First-principles data

Q: What does HSE06 hybrid DFT give for a nitrogen substitutional on oxygen (N(O)) (site 6 of 6) in Sr2H3B5O11 (C2) (1 of 22 replaced)?
A: The a is 10.29 Å, the b-axis length is 8.039 Å, the lattice parameter c is 6.405 Å, the average distance from the dopant site to its 2 nearest neighbors is 1.474 Å and the ΔV/V (per-atom volumes) is 1.278 %.

Q: What does r2SCAN meta-GGA give for Lu2SnTe (I-42d)?
A: The theoretical bandgap is 0.55 eV.

Task: estimate the DFT-LDA result for Mn substituting for Sn in Cu2HgSnTe4 (I-42m) (1 in 4) (remark: doubtful: the moment doesn't fit the electron count, so bands are partly filled on this k-mesh).
Answer: cell spin magnetic moment 3.236 Bohr magnetons and largest local spin magnetic moment μ_spin 4.115 Bohr magnetons

Q: What does HSE06 hybrid DFT give for MgP2 (Pna21)?
A: The directionally averaged hole effective mass (harmonic mean) is 0.789 m_0.